{"formula": "the reaction MoO2I2* + BH2* → MoO2I* + BH2I* on Mo(321)", "xc": "harmonic transition-state theory on optB88-vdW//rev-vdW-DF2", "remark": "the same calculation in rev-vdW-DF2 missed its lab check on barriers; only an estimate, as no saddle converged", "log10 of the forward rate constant in s⁻¹ (200 °C, per site at unit coverages)": -3.9, "log10 of the forward rate constant in s⁻¹ (300 °C, per site at unit coverages)": -1.1, "log10 of the forward rate constant in s⁻¹ (400 °C, per site at unit coverages)": 0.8, "log10 of the backward rate constant in s⁻¹ (300 °C, per site at unit coverages)": 9.1}
{"formula": "Ru(10-11): cyclo[C(CH2CH3)CH2CH2CHCHCH]* → cyclo[C(CH2CH3)CH2CHCHCHCH]* + H*", "xc": "harmonic transition-state theory on RPBE//rev-vdW-DF2", "log10 of the forward rate constant in s⁻¹ (200 °C)": 12.1, "log10 of the forward rate constant in s⁻¹ (300 °C)": 12.3, "log10 of the forward rate constant in s⁻¹ (400 °C)": 12.4, "log10 of the backward rate constant in s⁻¹ (300 °C, per site at unit coverages)": 8.4, "log10 of the reaction probability per collision from the gas (300 °C)": 0.0}